Task: estimate the r2SCAN meta-GGA result for Rb2CaSnO4(100) (space group I-4, tetragonal).
Answer: r²SCAN adsorption energy E_ads of molecularly adsorbed H2 -0.11 eV

Q: What does r2SCAN meta-GGA give for a neutral O vacancy in Sr4Al6WO16 (space group I-43m)?
A: The total magnetic moment difference (cell with one vacancy minus perfect cell) is 0.00 μB.

Task: estimate the r2SCAN meta-GGA result for PbGe12Si11O48(100) (space group C2, monoclinic).
Answer: VBM depth below vacuum 6.55 eV

Task: estimate the r2SCAN meta-GGA result for Cr3SnN (space group P-4m2, tetragonal).
Answer: mass per unit volume 6.92 g/cm³, decomposition energy (negative if stable) 103 meV/atom, cohesive energy (E_coh) 3.94 eV per atom and D(EF) 0.55 per eV per atom

Task: estimate the r2SCAN meta-GGA result for Sr4AgTa3O12 (space group P21/c).
Answer: V/N 13.6 Å3/atom

Q: What does HSEsol give for InAl3N4 (space group Pmn2_1, orthorhombic)?
A: The calculated band-gap energy is 4.04 eV.

Q: What does HSE06 hybrid DFT give for LaNb3O9 (space group P2_12_12_1, orthorhombic)?
A: The calculated direct band gap is 3.66 eV.

Task: estimate the r2SCAN meta-GGA result for Ti2InPb (space group P4/mmm, tetragonal).
Answer: mass per unit volume 8.57 g/cm³, decomposition energy (negative if stable) 89 meV/atom, cohesive energy (E_coh) 3.74 eV per atom and D(EF) 0.47 per eV per atom